Simulation summary

tetragonal TlS (I4/mcm) by r2SCAN, of the electrons alone, at long wavelengths => birefringence δ 0.311, optical index n 2.920
lambda-Ta2O5 (Pbam) by r2SCAN, of the electrons alone, at long wavelengths => birefringence δ 0.322, optical index n 2.305 [experiment: Ta2O5 (phase not stated): refractive index = 2.24 (single crystal, at 514.5 nm)]
LiSrAs (lithium strontium arsenide) (P6_3/mmc) by r2SCAN, of the electrons alone, at long wavelengths => birefringence δ 0.251, optical index n 2.743
Li2ZrTeO6 (R3) by HSE06, of the electrons alone, at long wavelengths => birefringence δ 0.036, optical index n 1.940